Simulation summary

When the (310) surface of Fe2Pd5Pt2 (Cm) is calculated with r²SCAN, the surface energy per unit area is 1.65 J/m^2.

When the (01-11) surface of CaPbLaOF5 (P3m1) is calculated with r²SCAN, the surface energy per unit area is 0.46 J/m^2.